Simulation summary

FeCo3La4O12 in P-1 by r2SCAN -> theoretical density 7.21 g cm⁻³, energy above the convex hull of competing phases -1 meV atom⁻¹, crystal binding energy relative to isolated atoms 6.06 eV atom⁻¹
strontium orthoplumbate (Sr2PbO4) in Pbam, (101) surface plane by r2SCAN -> surface energy γ 0.84 J/m^2
PtHgCs2Br6 in I4/mmm by r2SCAN+rVV10 -> equilibrium crystal shape (ECS) elongation 1, Wulff shape flatness 1.11, surface area fraction of the dominant form on the equilibrium crystal shape 54 %, average surface energy of the equilibrium crystal shape 0.23 J/m^2, formation energy ΔEf for a 5 nm crystallite -1.056 eV atom⁻¹, Wulff shape sphericity Ψ 0.93
Zn2Co6CN in P4/mmm, (201) surface plane by r2SCAN -> surface energy γ 2.00 J/m^2
ordered Mg0.25Zn0.75Se in P-43m by r2SCAN -> theoretical density 4.71 g cm⁻³, energy above the convex hull of competing phases 14 meV atom⁻¹, crystal binding energy relative to isolated atoms 3.02 eV atom⁻¹
BiSbTe3 in R3m by optB86b-vdW -> formation energy -0.17 eV atom⁻¹
BiAgCa in P63/mmc by r2SCAN -> formation energy -0.61 eV atom⁻¹
SnNiAc in Pnma by r2SCAN -> formation energy -0.53 eV atom⁻¹